{"formula": "W2Re3O2N8H5", "sg": "P1", "xc": "the RPA on parting layers (on PBEsol's orbitals, with r2SCAN+rVV10's spacing and relaxation)", "RPA exfoliation energy [meV Å⁻²]": 99.0}
{"formula": "Na2(NH3)H2", "sg": "Cm", "xc": "the RPA on parting layers (on PBEsol's orbitals, with r2SCAN+rVV10's spacing and relaxation)", "RPA exfoliation energy [meV Å⁻²]": 19.6}
{"formula": "H2BPO5", "sg": "P1", "xc": "the RPA on parting layers (on PBEsol's orbitals, with r2SCAN+D4's spacing and relaxation)", "RPA exfoliation energy [meV Å⁻²]": 35.5}
{"formula": "rhombohedral bismuth triselenide", "sg": "R-3m", "xc": "the RPA on parting layers (on PBEsol's orbitals, with r2SCAN+rVV10's spacing and relaxation)", "RPA exfoliation energy [meV Å⁻²]": 18.6}